formula & space group & case & theory & remark & result \\
\hline
tetragonal ordered ZnSe0.8S0.2 & I-4 & temperature: 900, bands: hse06, carriers: holes, doping: 19 & AMSET without the carriers' screening of phonons (r2SCAN's bands fitted to HSE06's, with spin-orbit coupling) & - & Seebeck coefficient calculated with AMSET at 900 K and a hole concentration of 10¹⁹ cm⁻³ 479 μV K⁻¹; peak thermoelectric power factor (PF) for holes calculated with AMSET at 900 K 13.9 μW/(cm K²); maximum p-type power factor along the best axis at 900 K from AMSET 15.0 μW/(cm K²); best-to-worst-axis S²σ ratio at 900 K from AMSET, at the hole concentration that maximises the best-axis S²σ 1.1; peak p-type ZT at 900 K with an assumed lattice thermal conductivity 0.73 \\
orthorhombic GaCdSbTe & Pca21 & temperature: 600, bands: hse06, carriers: holes, doping: 19 & AMSET without the carriers' screening of phonons (r2SCAN's bands fitted to HSE06's, with spin-orbit coupling) & - & Seebeck coefficient calculated with AMSET at 600 K and a hole concentration of 10¹⁹ cm⁻³ 347 μV K⁻¹; peak thermoelectric power factor (PF) for holes calculated with AMSET at 600 K 16.3 μW/(cm K²); maximum p-type power factor along the best axis at 600 K from AMSET 17.2 μW/(cm K²); best-to-worst-axis S²σ ratio at 600 K from AMSET, at the hole concentration that maximises the best-axis S²σ 1.1; peak p-type ZT at 600 K with an assumed lattice thermal conductivity 0.65 \\
A15 Mo3Ga & Pm-3n & (100) surface & r2SCAN & - & work function φ 4.33 eV \\
monoclinic SnCaGeO5 & C2/c & - & DD-r2SCANH with spin-orbit coupling & - & DD-r2SCANH minimum direct gap minus fundamental gap 0.02 eV \\
Nb3GaC2 & P63/mmc & - & linear response in r2SCAN & - & electron-phonon coupling parameter λel-ph 0.532 \\
Sr6ScAl(BO3)6 & R-3 & - & r2SCAN for the defects, against the other code's G0W0 band edges & - & p-type pinning energy E_pin(p) − E_VBM(G₀W₀) 1.92 eV; n-type pinning energy below the G0W0 conduction band minimum 2.06 eV \\
Mg2Ge3O8 & P63mc & - & r2SCAN+U & - & four-phonon scattering fraction for heat-carrying modes at 300 K from the Boltzmann transport equation with r2SCAN+U 2.0 %; increase in κL for isotopically pure versus natural material at 300 K in r2SCAN+U 3.0 % \\
BaZn2O3 & Immm & - & HSE06 & - & theoretical band gap Eg 3.16 eV \\
orthorhombic Bi2Sn3Ga2 & Pnnm & - & Meep, on r2SCAN+rVV10 & - & image contrast of the mask's dense lines 93.7 %; mask's best-focus shift between two pitches 18.9 nm \\
InTe5 & Cm & (201) surface & r2SCAN+rVV10 & perhaps lowered by a distortion & specific surface energy 0.32 J/m2 \\
orthorhombic PdNi2 & Immm & - & phonons alone in PBEsol, with the spins held in order, at 300 K & - & electron MFP for e-ph scattering ℓe-ph(300 K) 63.7 nm; resistivity due to electron-phonon scattering at 300 K 2.31 micro-ohm cm \\
triclinic SrGa2Se4O12 & P-1 & - & r2SCAN & - & crystal density 4.66 g/cm³; energy relative to competing phases -16 meV per atom; cohesive energy Ec 4.20 eV/atom \\